{"compound": "Janus PtSSe", "system": "free-standing 2D crystal, 1 layer", "method": "PET-OMat-S (machine-learned potential)", "remark": "doubtful: it includes the strain energy of another functional's geometry", "ΔHf [eV/atom]": -0.37}
{"compound": "InGaBiI", "space_group": "P6_3mc", "method": "PBE+D3", "remark": "doubtful: it includes the strain energy of another functional's geometry", "ΔHf [eV/atom]": -0.18}
{"compound": "anti-K2NiF4-type Ca4Bi2O", "method": "PBE", "remark": "doubtful: it includes the strain energy of another functional's geometry", "ΔHf [eV/atom]": -1.58}
{"compound": "ZnCd3Cl6Br2", "space_group": "P3m1", "method": "PBE+D3(BJ)", "ΔHf [eV/atom]": -1.15}
{"compound": "TiNbMn3Fe", "space_group": "Cmc21", "method": "PET-OMat-S (machine-learned potential)", "ΔHf [eV/atom]": -0.24}
{"compound": "LaScO3", "space_group": "R-3c", "method": "PBEsol", "ΔHf [eV/atom]": -3.62}
{"compound": "SnGeSiN4", "space_group": "P21/m", "method": "PBE", "remark": "doubtful: it includes the strain energy of another functional's geometry", "ΔHf [eV/atom]": -0.18}
{"compound": "NiCuAl2", "space_group": "P4/mmm", "method": "PBE", "ΔHf [eV/atom]": -0.45}
{"compound": "Li2MgAg4Zn", "space_group": "R-3m", "method": "PBE", "ΔHf [eV/atom]": -0.21}
{"compound": "TiSn2SiO8", "space_group": "C2/m", "method": "optB88-vdW", "ΔHf [eV/atom]": -2.34}
{"compound": "NiCu", "space_group": "C2/m", "method": "WC", "remark": "doubtful: it includes the strain energy of another functional's geometry", "ΔHf [eV/atom]": 0.04}
{"compound": "NbWS2Se2", "space_group": "Cm", "method": "r2SCAN+D3(BJ)", "ΔHf [eV/atom]": -0.96}
{"compound": "In4Se3 (tetraindium triselenide)", "space_group": "Pnnm", "method": "WC", "remark": "doubtful: it includes the strain energy of another functional's geometry", "ΔHf [eV/atom]": -0.40}
{"compound": "TiVSi4", "space_group": "Amm2", "method": "PET-OMat-S (machine-learned potential)", "ΔHf [eV/atom]": -0.43}
{"compound": "MgHfTiO5", "space_group": "Amm2", "method": "PBEsol", "ΔHf [eV/atom]": -3.26}
{"compound": "Mg2CdZn3Se6", "space_group": "P31m", "method": "PET-OMat-S (machine-learned potential)", "ΔHf [eV/atom]": -0.86}